Computed values

- subsurface O_i at the Si/Ti-terminated C54-TiSi₂(131) surface, axes a < b < c, the most weakly bound atom of an adsorbed layer of 5.4 O atoms/nm² (4 per cell), with the others left on the surface, most stable site up to 2.15 Å deep: BEEF-vdW on rescaled rev-vdW-DF2 geometries (remark: the same calculation in rev-vdW-DF2 missed its lab check on pure metals; metastable, as a structure with another adatom moved lies lower) ΔE relative to on-surface O 1.84 eV
- interstitial oxygen just below the Si/Ti-terminated (210) surface of TiSi, axes b < c < a, the most weakly bound atom of an adsorbed layer of 10.3 O atoms/nm² (10 per cell), with the others left on the surface, most stable site up to 2.15 Å deep: BEEF-vdW on rescaled rev-vdW-DF2 geometries (remark: the same calculation in rev-vdW-DF2 missed its lab check on pure metals) ΔE relative to on-surface O -0.28 eV
- O absorbed interstitially below the TiN(100) surface, the most weakly bound atom of an adsorbed layer of 9.8 O atoms/nm² (7 per cell), with the others left on the surface, most stable site 2.15 to 4.3 Å deep: rev-vdW-DF2 (remark: this method missed its lab check on pure metals; metastable, as a structure with a displaced host atom lies over 1 eV lower; reference state: metastable, as a structure with a displaced host atom lies over 1 eV lower) ΔE relative to on-surface O 3.04 eV
- subsurface oxygen occupying an interstitial position in Si-terminated NbSi₂(101̄2), the most weakly bound atom of an adsorbed layer of 9.8 O atoms/nm² (10 per cell), with the others left on the surface, most stable site up to 2.15 Å deep: BEEF-vdW on rescaled rev-vdW-DF2 geometries (remark: the same calculation in rev-vdW-DF2 missed its lab check on pure metals; the layer reconstructs the surface, and other reconstructions may be lower; metastable, as a structure with another adatom moved lies lower; reference state: metastable, as a structure with one of the layer's atoms under the surface lies lower) ΔE relative to on-surface O 0.24 eV